DFT results

- Sc2S (scandium sulfide) [P4/nmm, No. 129]: r²SCAN E_form -1.43 eV/atom
- hexagonal Pd2Ge [P-62m]: MACE-MPA-0 (machine-learned potential) E_form -0.54 eV/atom
- Sn5GeSi2C4 [P1, No. 1]: r²SCAN E_form 0.63 eV/atom
- chalcopyrite BeGeAs2: r²SCAN E_form -0.25 eV/atom
- Pt-Pd-Cu compound Pt5PdCu6 [P2/m, No. 10]: GGA-PBEsol E_form -0.11 eV/atom
- ilmenite-type TiSnO3 [R-3, No. 148], nanosheet, 1 layer: optPBE-vdW E_form -2.54 eV/atom
- FeCoSi (iron cobalt silicide) [Pnma, No. 62]: MACE-MPA-0 (machine-learned potential) E_form -0.41 eV/atom
- Mg-Y-Sc compound MgYSc4 [P4/mmm, No. 123]: PET-OMat-S (machine-learned potential) E_form 0.02 eV/atom